Calculated properties

thermal ALD of Co on Co(0001) from CoCp2, then O2, then NH3 (doses: 10 Pa for 2 s then 100 Pa for 10 s then 100 Pa for 10 s, with 5 s purges) was studied in a mean-field microkinetic model on rev-vdW-DF2 (worse than guessing on published processes) (remark: this model missed its lab check; may miss an oxide, with no Hubbard U; the model has no sink for the precursor's carbon, so any that stays limits growth; no growth of Co, with solid Co3O4 favoured; that may be false, as this functional puts deposition too far uphill), where its net growth per cycle (GPC) of Co at 100 °C equals 0.00 atoms/nm² and its net growth per cycle (GPC) of Co at 200 °C equals 0.00 atoms/nm².